Relaxed structures from a DFT study of the aqueous equilibrium [Pd(SO4)(H2O)3] + SO4²⁻ ⇌ [Pd(SO4)2(H2O)2]²⁻ + H2O; ligand, in any protonation state: sulfate

They can include metastable forms and fragments. Learned potentials proposed many of the starting structures.

A dissolved species (4 H, 10 O, 1 Pd and 2 S atoms, charge -2, singlet), relaxed in B3LYP-D4 in a continuum of water:
17
pbc="F F F"
Pd -0.232 0.203 -0.11
O -0.252 -1.699 0.57
S -0.754 -2.851 -0.335
O 0.108 -2.931 -1.517
O -0.707 -4.054 0.495
O -2.155 -2.516 -0.723
O 1.742 0.26 0.319
S 2.324 1.393 1.198
O 1.673 1.353 2.512
O 2.027 2.678 0.5
O 3.764 1.145 1.263
O -2.238 0.058 -0.573
O -0.174 2.166 -0.747
H -2.451 0.497 -1.415
H -0.934 2.674 -0.415
H 0.651 2.555 -0.309
H -2.39 -0.932 -0.711

A dissolved species (2 H, 9 O, 1 Pd and 2 S atoms, charge -2, singlet), relaxed in B3LYP-D4 in a continuum of water:
14
pbc="F F F"
Pd 0.045 0.397 -0.328
O -1.296 -0.623 0.806
S -0.832 -1.524 1.973
O -2.052 -2.065 2.572
O -0.101 -0.644 2.932
O 0.056 -2.564 1.443
O 1.14 1.324 -1.802
S 0.383 0.674 -2.977
O -0.623 -0.177 -2.176
O -0.308 1.679 -3.762
O 1.267 -0.173 -3.754
O 0.981 1.12 1.375
H 0.705 2.032 1.569
H 0.636 0.544 2.129

A dissolved species (8 O, 1 Pd and 2 S atoms, charge -2, singlet), relaxed in B3LYP-D4 in a continuum of water:
11
pbc="F F F"
Pd 0 0 0
O 0.56 1.654 -1.092
S 1.628 2.146 -0.098
O 1.487 1.045 0.969
O 2.948 2.113 -0.702
O 1.266 3.441 0.447
O -1.486 -1.046 -0.97
S -1.628 -2.146 0.099
O -0.56 -1.654 1.092
O -1.268 -3.442 -0.446
O -2.948 -2.111 0.702

A dissolved species (4 H, 10 O, 1 Pd and 2 S atoms, charge -2, singlet), relaxed in B3LYP-D4 in a continuum of water:
17
pbc="F F F"
Pd -0.179 0.075 -0.236
O -0.277 0.045 1.783
S -0.873 1.243 2.562
O -2.289 1.387 2.113
O -0.798 0.875 3.975
O -0.101 2.447 2.237
O 1.747 -0.51 -0.048
S 2.276 -1.73 -0.841
O 3.688 -1.853 -0.484
O 2.108 -1.408 -2.288
O 1.484 -2.908 -0.475
O -0.018 0.057 -2.294
O -2.144 0.695 -0.37
H -2.246 1.443 -0.984
H -0.785 -0.371 -2.712
H -2.379 1.039 0.551
H 0.786 -0.525 -2.49

A dissolved species (2 H, 9 O, 1 Pd and 2 S atoms, charge -2, singlet), relaxed in B3LYP-D4 in a continuum of water:
14
pbc="F F F"
Pd -0.02 -0.528 0.188
O 1.119 -2.224 -0.035
S 1.997 -1.977 1.208
O 3.382 -1.781 0.827
O 1.8 -3.022 2.193
O 1.37 -0.651 1.688
O -1.945 1.84 -1.354
S -1.153 2.352 -0.198
O -0.969 1.168 0.778
O -1.896 3.371 0.544
O 0.169 2.811 -0.637
O -1.327 -0.675 -1.412
H -1.655 0.268 -1.566
H -0.87 -0.951 -2.225

A dissolved species (2 H, 9 O, 1 Pd and 2 S atoms, charge -2, singlet), relaxed in B3LYP-D4 in a continuum of water:
14
pbc="F F F"
Pd 0.443 0.219 -0.256
O 1.791 -0.327 -1.708
S 2.85 -0.87 -0.73
O 4.071 -0.092 -0.809
O 3.046 -2.294 -0.922
O 2.115 -0.596 0.599
O -0.568 0.691 1.442
S -2.041 0.267 1.641
O -2.822 0.887 0.53
O -2.445 0.808 2.939
O -2.124 -1.196 1.58
O -1.096 1.024 -1.387
H -1.9 1.02 -0.774
H -1.319 0.459 -2.146

A dissolved species with 12 outer waters (28 H, 22 O, 1 Pd and 2 S atoms, charge -2, singlet), relaxed in B3LYP-D4 in a continuum of water:
53
pbc="F F F"
Pd 0.044 0.446 0.292
O -0.701 -1.216 1.181
S -1.451 -2.241 0.328
O -0.556 -2.708 -0.746
O -1.818 -3.334 1.24
O -2.652 -1.578 -0.231
O 1.898 -0.247 0.718
S 2.914 0.638 1.451
O 2.329 1.098 2.718
O 3.208 1.794 0.557
O 4.106 -0.189 1.654
O -1.877 1.041 -0.128
O 0.821 2.147 -0.545
H -2 1.388 -1.062
H 0.363 2.959 -0.138
H 1.774 2.189 -0.254
H -2.403 0.203 -0.115
O -0.061 -1.359 -3.18
H -0.08 -1.712 -2.268
H 0.19 -0.408 -3.109
O 0.379 1.403 -3.235
H -0.582 1.596 -3.211
H 0.679 1.713 -2.357
O 3.686 4.339 1.561
H 3.596 3.442 1.166
H 3.608 4.95 0.813
O -0.321 4.101 0.71
H -0.122 4.987 0.373
H 0.218 4.009 1.544
O -3.849 -2.847 3.105
H -3.144 -3.012 2.443
H -4.568 -2.444 2.595
O -2.78 -1.024 -2.985
H -2.835 -1.27 -2.035
H -1.828 -1.192 -3.203
O 1.286 3.71 2.851
H 1.511 2.754 2.848
H 2.105 4.116 2.486
O -2.341 1.632 -2.668
H -3.068 2.228 -2.902
H -2.646 0.71 -2.88
O 4.866 -0.929 4.235
H 4.325 -0.404 4.844
H 4.563 -0.655 3.342
O 0.556 -4.465 2.45
H 1.151 -4.252 1.699
H -0.31 -4.13 2.145
O -4.489 -2.586 -4.487
H -3.883 -2.012 -3.959
H -5.013 -1.966 -5.016
O 1.941 -3.665 0.097
H 1.1 -3.318 -0.276
H 2.16 -4.428 -0.459

A dissolved species with 12 outer waters (28 H, 22 O, 1 Pd and 2 S atoms, charge -2, singlet), relaxed in B3LYP-D4 in a continuum of water:
53
pbc="F F F"
Pd -0.912 1.248 -0.147
O -0.406 -0.712 0.01
S -1.267 -1.851 -0.519
O -1.372 -1.759 -1.978
O -0.627 -3.1 -0.086
O -2.613 -1.704 0.118
O 1.03 1.628 0.281
S 1.417 2.217 1.662
O 0.194 2.572 2.377
O 2.245 3.412 1.36
O 2.212 1.203 2.366
O -2.9 0.9 -0.467
O -1.345 3.246 -0.383
H -3.202 0.997 -1.43
H -0.53 3.846 -0.433
H -1.876 3.571 0.363
H -3.076 -0.043 -0.223
O -3.833 -1.707 -3.228
H -4.365 -2.202 -2.572
H -2.924 -1.772 -2.855
O 0.785 4.755 -0.538
H 0.605 5.666 -0.258
H 1.402 4.388 0.142
O 4.93 3.041 0.902
H 3.967 3.195 1.05
H 5.138 3.535 0.094
O -2.55 -5.269 -0.593
H -3.345 -4.717 -0.731
H -1.845 -4.621 -0.403
O 1.854 -2.647 1.202
H 1.04 -2.897 0.718
H 1.508 -2.129 1.97
O -4.615 -3.268 -0.963
H -3.996 -2.674 -0.48
H -5.425 -3.287 -0.432
O 2.742 -0.56 -0.427
H 2.441 -1.307 0.143
H 2.121 0.168 -0.221
O -3.76 0.992 -2.925
H -4.634 1.406 -2.985
H -3.911 0.022 -3.085
O 5.211 0.307 0.431
H 5.102 1.271 0.599
H 4.318 -0.007 0.145
O 6.991 -0.037 -1.614
H 6.325 0.097 -0.891
H 6.513 0.179 -2.429
O 0.822 -1.076 3.23
H -0.137 -0.962 3.041
H 1.249 -0.233 2.965
O -1.959 -0.828 2.777
H -2.27 -1.167 1.912
H -2.464 -1.327 3.436

A dissolved species with 12 outer waters (26 H, 21 O, 1 Pd and 2 S atoms, charge -2, singlet), relaxed in B3LYP-D4 in a continuum of water:
50
pbc="F F F"
Pd 0.267 1.446 -1.541
O -0.963 0.315 -0.374
S -0.327 -0.873 0.356
O -1.397 -1.463 1.18
O 0.768 -0.341 1.207
O 0.19 -1.825 -0.632
O 1.325 2.409 -3.021
S 0.642 1.665 -4.176
O -0.413 0.88 -3.385
O -0.001 2.614 -5.076
O 1.562 0.762 -4.84
O 1.217 2.137 0.143
H 0.632 2.812 0.627
H 1.25 1.347 0.733
O 2.161 -1.429 -2.718
H 1.432 -1.45 -2.069
H 1.892 -0.786 -3.395
O -0.499 -3.738 2.76
H -0.938 -2.968 2.35
H 0.163 -3.997 2.078
O -0.379 3.807 1.347
H -1.194 3.236 1.407
H -0.117 3.984 2.263
O -2.469 2.103 1.252
H -2.503 1.537 2.06
H -2.043 1.515 0.595
O -2.356 0.201 3.288
H -1.466 0.343 3.679
H -2.174 -0.469 2.598
O 1.443 -4.054 0.741
H 2.063 -3.462 1.227
H 0.999 -3.441 0.123
O 2.828 -2.073 2.16
H 2.41 -2.228 3.038
H 2.232 -1.412 1.752
O 1.25 -2.376 4.471
H 0.589 -2.886 3.945
H 0.943 -1.446 4.406
O 0.382 0.256 3.892
H 0.562 0.139 2.932
H 0.902 1.028 4.162
O 0.582 2.667 -7.86
H 1.1 1.868 -8.037
H 0.396 2.627 -6.901
O -1.862 4.197 -3.47
H -1.26 3.704 -4.06
H -1.698 3.822 -2.591
O -3.009 -3.559 0.197
H -2.661 -4.327 0.674
H -2.452 -2.815 0.507

A dissolved species with 12 outer waters (26 H, 21 O, 1 Pd and 2 S atoms, charge -2, singlet), relaxed in B3LYP-D4 in a continuum of water:
50
pbc="F F F"
Pd -0.03 1.054 0.138
O -1.582 -0.017 0.858
S -1.338 -1.35 1.582
O -2.124 -2.37 0.849
O -1.857 -1.187 2.96
O 0.092 -1.651 1.571
O 1.534 1.911 -0.941
S 1.543 0.84 -2.039
O 0.379 -0.033 -1.55
O 1.253 1.413 -3.337
O 2.788 0.083 -2.005
O -0.243 2.347 1.718
H -1.141 2.803 1.606
H -0.294 1.844 2.59
O -0.493 1 3.978
H -0.989 0.184 3.727
H 0.356 0.684 4.324
O -2.055 -3.66 4.375
H -2.047 -4.243 3.585
H -1.987 -2.765 3.985
O -1.977 3.692 -1.414
H -1.899 2.775 -1.721
H -1.042 4.025 -1.381
O 2.564 -2.316 -3.716
H 2.838 -1.525 -3.218
H 2.163 -2.895 -3.022
O 0.615 4.559 -1.237
H 1.028 3.677 -1.317
H 0.772 4.783 -0.29
O 1.482 -3.738 -1.59
H 0.566 -3.374 -1.593
H 1.976 -3.176 -0.952
O 0.576 -0.934 -5.132
H 1.245 -1.498 -4.679
H 0.682 -0.068 -4.702
O -2.53 3.503 1.232
H -2.404 3.615 0.252
H -2.59 4.402 1.589
O -1.015 -2.524 -1.761
H -1.453 -2.515 -0.883
H -0.606 -1.641 -1.837
O 1.172 4.761 1.487
H 0.687 5.406 2.024
H 0.742 3.899 1.681
O -2.042 -4.96 1.846
H -1.179 -5.339 1.62
H -2.044 -4.071 1.422
O 2.995 -1.955 -0.03
H 2.994 -1.216 -0.672
H 3.921 -2.235 0.022
